Simulation summary

Formula  Symmetry  Case  Theory  Enthalpy of formation [eV/atom]  experiment
tetragonal cesium magnesium mercury telluride Cs2MgHg2Te4  I-42d  -  PBE  -0.6  -
orthorhombic Na2Be2GeSe  Pmma  -  r2SCAN+rVV10  -0.4  -
rhombohedral barium hexafluoronickelate(IV) (BaNiF6)  R-3m  -  r2SCAN  -2.8  -
triclinic TaSeBr  P-1  no spin  r2SCAN  -0.9  -
RbBeTiF7  P3  -  r2SCAN+U  -3.5  -
AgPbAsSe3  Cm  -  r2SCAN+rVV10  -0.3  -
tetragonal ZnGa2GeN4  P-42m  -  r2SCANh  -0.5  -
triclinic Bi3(C2O4)2Cl5  P1  -  r2SCAN+D4  -1.2  -
CaRh2Ge2  I4/mmm  -  r2SCAN  -0.9  -
tetragonal lead diselenide (PbSe2)  I4/mcm  -  r2SCAN+rVV10  -0.4  -
CrAsO4  I41md  -  PBE  -1.5  CrAsO4 (phase not stated): formation enthalpy = -1062.1 kJ/mol, or -1.8347 eV/atom (298.15 K)
anatase-type zirconium dioxide  -  -  r2SCAN  -3.7  ZrO2 (baddeleyite, P21/c): formation enthalpy = -258.2 kcal/mol
trigonal BaAc2SeF6  P-3m1  -  r2SCANh  -4.2  -
tetragonal lithium copper aluminum silicide Li5Cu9Al2Si4  P-4m2  -  PBEsol  -0.2  -
monoclinic sodium nickelate (NaNiO2)  P21/c  -  r2SCAN+U  -1.4  -
monoclinic cesium copper selenide Cs4Cu4Se5  C2/m  no spin  r2SCAN  -0.8  -